Computed values

W5Si3 (I4/mcm), Si on W's site, site of multiplicity 16 and symmetry m.. by RPBE + dilute-defect thermodynamics (remark: not checked against measurements) -> apparent defect formation energy at 300 °C, stoichiometric composition 2.17 eV, apparent defect formation energy at 300 °C, 0.2 at.% excess Si 1.22 eV, apparent defect formation energy at 300 °C, 0.2 at.% excess W 2.52 eV